DFT results

CoPt8 in I4/mmm, +1.5% biaxial strain in the (001) plane by HSE06 → mean density of states in a window of roughly ±0.2 eV centred on EF 0.582 states/eV per atom, spin polarization near EF -6.67 %, largest single-site spin moment (m_max) 2.530 μB, strain energy 5.314 meV atom⁻¹, mean in-plane normal stress in the tension-positive convention 3.676 GPa
YTiPtPd in No. 216, on the lattice of YScPtPd by vdW-DF2 → mean density of states in a window of roughly ±0.2 eV centred on EF 1.430 states/eV per atom, average Fermi velocity 2.469 10⁵ m/s
HfCuGe in No. 194 by HISS → mean density of states in a window of roughly ±0.2 eV centred on EF 0.267 states/eV per atom
NbPd in No. 51 by r2SCAN → mean density of states in a window of roughly ±0.2 eV centred on EF 0.922 states/eV per atom, average Fermi velocity 3.981 10⁵ m/s, direction-averaged ωp 5.652 eV, ρ0λ averaged over transport directions 8.300 10⁻¹⁶ Ω m²
zinc-blende cobalt mononitride, -4.5% uniaxial strain along [110], other dimensions held by rSCAN → mean density of states in a window of roughly ±0.2 eV centred on EF 0.653 states/eV per atom, average Fermi velocity 5.330 10⁵ m/s
FeTaF₆ in No. 225, +1% uniaxial strain along [001] by TM → mean density of states in a window of roughly ±0.2 eV centred on EF 0.574 states/eV per atom, spin polarization near EF -100 %, largest single-site spin moment (m_max) 3.445 μB
MoIn in No. 11 by LDA → mean density of states in a window of roughly ±0.2 eV centred on EF 0.655 states/eV per atom, average Fermi velocity 4.547 10⁵ m/s
PtIr₂Cu₃ in No. 187, +1.5% biaxial strain in the (0001) plane by r²SCAN+SOC → mean density of states in a window of roughly ±0.2 eV centred on EF 1.016 states/eV per atom, strain energy 9.133 meV atom⁻¹, mean in-plane normal stress in the tension-positive convention 6.699 GPa
HfRuVSi₂ in No. 119 by r2SCAN → mean density of states in a window of roughly ±0.2 eV centred on EF 0.644 states/eV per atom, spin polarization near EF 74.00 %, largest single-site spin moment (m_max) 1.478 μB
TiV₂CN₂ in No. 156, on the lattice of TiW2CN2 by r2SCAN (remark: doubtful: the cells may be in different spin or electronic states, so their differences needn't come from the stated change) → mean density of states in a window of roughly ±0.2 eV centred on EF 0.380 states/eV per atom
Rh3Sn in P63/mmc, on the lattice of Ni3Sn by HSE06 (remark: doubtful) → mean density of states in a window of roughly ±0.2 eV centred on EF 0.441 states/eV per atom
Hf2MnVPt4 in Cmmm, on the lattice of Mo2MnVPt4 by PBEsol → mean density of states in a window of roughly ±0.2 eV centred on EF 0.745 states/eV per atom, spin polarization near EF -13.56 %, largest single-site spin moment (m_max) 2.768 μB
LaRhAsF in No. 129 by vdW-DF3-opt2 → mean density of states in a window of roughly ±0.2 eV centred on EF 0.470 states/eV per atom
WV₃N₄ in No. 25, on the lattice of WMo3N4 by LDA → mean density of states in a window of roughly ±0.2 eV centred on EF 0.439 states/eV per atom
ordered MoSe₀.₅Te₁.₅ in No. 6, -3% uniaxial strain along [100] by vdW-DF2 → mean density of states in a window of roughly ±0.2 eV centred on EF 0.223 states/eV per atom, strain energy 7.966 meV atom⁻¹, uniaxial tensile stress (negative in compression) -2.955 GPa
TiIrRuAl₆ in No. 99 by SCAN → mean density of states in a window of roughly ±0.2 eV centred on EF 0.435 states/eV per atom
Nb₂Ni in No. 140, +2.4% biaxial strain in the (100) plane, other dimensions held by HSE06 → mean density of states in a window of roughly ±0.2 eV centred on EF 0.865 states/eV per atom, strain energy 23.99 meV atom⁻¹, mean in-plane normal stress in the tension-positive convention 9.844 GPa
Ti₂MoAu in No. 225 by WC → mean density of states in a window of roughly ±0.2 eV centred on EF 0.976 states/eV per atom, average Fermi velocity 3.091 10⁵ m/s
Nb₂RuCu in No. 65 by HSE06 → mean density of states in a window of roughly ±0.2 eV centred on EF 0.529 states/eV per atom, average Fermi velocity 5.858 10⁵ m/s
PbCdSn2Sb4 in I-4 by rev-vdW-DF2 → mean density of states in a window of roughly ±0.2 eV centred on EF 0.459 states/eV per atom
Hf₂CrMn₃ in No. 166 by PBEsol → mean density of states in a window of roughly ±0.2 eV centred on EF 0.971 states/eV per atom, spin polarization near EF 34.53 %, Voigt–Reuss–Hill shear modulus 67.41 GPa, E_Hill 181.7 GPa, elastic modulus C11 283.8 GPa, elastic modulus C12 139.6 GPa
ordered Sn₀.₅Ge₀.₂₅Si₀.₂₅ in No. 25, at 1 GPa by HSE06 → mean density of states in a window of roughly ±0.2 eV centred on EF 0.014 states/eV per atom
Nb₂TaMo in No. 35 by MS-PBEl → mean density of states in a window of roughly ±0.2 eV centred on EF 1.017 states/eV per atom, average Fermi velocity 5.011 10⁵ m/s
Ru₇Rh in No. 225 by PBEsol → mean density of states in a window of roughly ±0.2 eV centred on EF 0.996 states/eV per atom